DFT results

* vanadium aluminum carbide (V₃Al₂C) [No. 213]: HSE06 hybrid DFT average DOS within approximately ±0.4 eV of the Fermi level 0.364 states/eV per atom
* Pt7Cu5 [P4mm]: HSE12s average DOS within approximately ±0.4 eV of the Fermi level 0.538 states/eV per atom
* Mg-Ru-Ga compound Mg₃Ru₂Ga₃ [No. 189], Pt incorporated on the Ru sublattice, 1 in every 6 substituted: HISS average DOS within approximately ±0.4 eV of the Fermi level 0.333 states/eV per atom
* sodium strontium tantalum oxide (NaSr₄Ta₃O₁₂) [No. 229]: HSE06 hybrid DFT mean atomic volume 13.4 Å^3/atom
* Ge₅PbSe₆ [No. 189]: HSE06 hybrid DFT enthalpy of formation -0.07 eV atom⁻¹
* (100)-oriented Cu₂PS₄ surface [No. 121], 13.3 Å thick film: r2SCAN meta-GGA avg. NN distance rNN 2.105 angstrom, film thickness (nucleus to nucleus) 13.56 angstrom, shortest interatomic distance 2.017 angstrom
* hafnium zirconium cobalt arsenide (HfZrCoAs), (100)-oriented slab, around 10 Å in thickness, indices relative to the ordered structure's axes, outermost As exchanged for Bi: r2SCAN meta-GGA WF 4.07 eV
* open-framework elemental silicon (Si24) [No. 63], substitutional Ti (site 3 of 3), 1 in every 36 substituted: SG4 energy of substitution 2.38 eV
* niobium tin sulfide (NbSn₃S₈) [No. 10], two-dimensional structure, 2-layer: r2SCAN+D3(BJ) cleavage energy Ecl 0.31 J/m²
* (100)-oriented LaO₂SbY surface [No. 107], 3.9 Å thick film: r2SCAN meta-GGA WF 3.93 eV
* Ir-Ni compound Ir₃Ni [No. 47], neutral Ni-on-Ir antisite (next to 10 Ir and 2 Ni), 32-atom supercell: HSEsol average DOS within approximately ±0.4 eV of the Fermi level 0.821 states/eV per atom
* Y-Ag-Al compound Y₃Ag₃Al₈ [No. 12], Ge incorporated on the Al sublattice (5-fold site), 1 in every 16 substituted: r2SCAN+D3(BJ) average DOS within approximately ±0.4 eV of the Fermi level 0.356 states/eV per atom